Simulation summary

When electron-impact polar dissociation of Ni(N2) gas to Ni⁻ + N2⁺ is calculated with CCSD(T)//ωB97X-D3(BJ) (remark: not checked against measurements; some of this molecule's thresholds have a large triples correction), the thermochemical threshold energy at 0 K is 15.30 eV.

We ran r2SCAN ΔSCF on r2SCAN+rVV10 geometries on a C atom (bonded to 3 C; the lower in binding energy of 2 such) of gaseous 2,4-dimethyl-1,3-pentadiene (Hdmpd) (gas phase, single molecule) and found that its core-level C 1s binding energy (from the vacuum level, calibrated to one measured line) is 290.22 eV, its core-level C 1s binding-energy shift (relative to C bonded to 4 H in gaseous CH4) is -0.62 eV, its initial-state part of the C 1s shift (relative to C bonded to 4 H in gaseous CH4) is 0.93 eV and its final-state (screening) part of the C 1s shift (relative to C bonded to 4 H in gaseous CH4) is -1.55 eV.

We ran r2SCAN+rVV10 on initially bare Al(110), after adsorbing 2.2 I per nm² (0.90 nm² cell) (remark: from a provisional projection) and found that its mean ICOHP of the intact back bonds to Al before the modification (surface Al bonded to 1 I of the added atoms) is -2.21 eV and its mean ICOHP of the intact back bonds to Al after the modification (surface Al bonded to 1 I of the added atoms) is -2.07 eV.

When the surface reaction AlH3F(ads) + RuF4(ads) → RuHF4(ads) + AlH2F(ads) on Al-terminated RuAl(100) is calculated with rev-vdW-DF2 (remark: this method puts whole depositions too far uphill), the reaction energy (each species adsorbed separately) is 0.85 eV.